{"compound": "monoclinic tungsten diarsenide", "space_group": "C2/m", "system": "biaxially strained by +1.2% in the (100) plane", "method": "DFT (LDA)", "average volume per atom [Å3/atom]": 16.6}
{"compound": "cubic InMoF₆", "space_group": "Fm-3m", "method": "hybrid DFT (HSE06)", "maximum atom-resolved spin moment [μB]": 2.631}
{"compound": "monoclinic C₄S₆", "space_group": "P2₁/c", "system": "biaxially strained by -2% in the (010) plane", "method": "HSE06+D3", "calculated direct band gap [eV]": 2.542, "strain energy Es [meV/atom]": 0.478, "average in-plane stress (tensile positive) [GPa]": -0.132}
{"compound": "FeCo3Pd", "space_group": "P21/m", "method": "DFT (r2SCAN)", "calculated density [g/cm3]": 9.396, "average nearest-neighbour interatomic distance [Å]": 2.465, "a-axis length [Å]": 5.740, "b-axis lattice constant [Å]": 3.617, "c-axis lattice parameter [Å]": 5.773, "conventional unit cell angle β [°]": 90.45}
{"compound": "monoclinic Cu₂Ge₂PBi₃", "space_group": "C2", "method": "WC", "remark": "doubtful: it includes the strain energy of another functional's geometry", "enthalpy of formation [eV atom⁻¹]": 0.25}
{"compound": "monoclinic GaYZnSe₂Te₂", "space_group": "C2", "method": "hybrid DFT (HSE06)", "remark": "doubtful: it includes the strain energy of another functional's geometry", "enthalpy of formation [eV atom⁻¹]": -0.96}
{"compound": "monoclinic Au₄Mo", "space_group": "C2/m", "system": "at the lattice parameters of CrAu₄", "method": "WC", "calculated band gap [eV]": 0.00}
{"compound": "orthorhombic calcium zirconate", "space_group": "Pnma", "system": "at a pressure of 4 GPa", "method": "GW (G0W0@HSE06)", "calculated band gap [eV]": 6.37}
{"compound": "Ga5Te6", "space_group": "C2/m", "method": "DFT (r2SCAN)", "remark": "without LO-TO splitting", "top zone-centre optical mode [1/cm]": 174}
{"compound": "orthorhombic Co₂NbZr₂", "space_group": "Immm", "method": "HISS", "lowest zone-center optical phonon frequency (negative if imaginary) [1/cm]": 116.0}
{"compound": "HfCuGeSi", "space_group": "P4/nmm", "method": "DFT (PBEsol)", "density of states within about 0.2 eV of the Fermi energy [states/eV per atom]": 0.403}
{"compound": "rhombohedral AgAuO₂", "space_group": "R-3m", "system": "at the lattice parameters of ScAgO₂", "method": "DFT (r2SCAN)", "density of states within about 0.2 eV of the Fermi energy [states/eV per atom]": 0.743, "Fermi-surface average of vF [10⁵ m/s]": 2.304}
{"compound": "monoclinic AlCoPt", "space_group": "C2/m", "method": "MACE-MPA-0 (machine-learned potential)", "enthalpy of formation [eV atom⁻¹]": -0.58}
{"compound": "Ti2InAl", "space_group": "P4/mmm", "method": "hybrid DFT (HSE06)", "Debye temperature from elastic constants [K]": 456.4}
{"compound": "triclinic SnZnCuAgSe₄", "space_group": "P1", "method": "DFT (PBEsol)", "average volume per atom [Å3/atom]": 24.2}
{"compound": "cubic CuLuO₃", "space_group": "Pm-3m", "system": "at the lattice parameters of LaCuO₃", "method": "SevenNet-0 (machine-learned potential)", "G_Hill [GPa]": 65.12, "VRH-averaged elastic modulus E [GPa]": 167.9, "C11 [GPa]": 235.0, "C12 [GPa]": 81.35, "C44 [GPa]": 58.31, "νH": 0.289}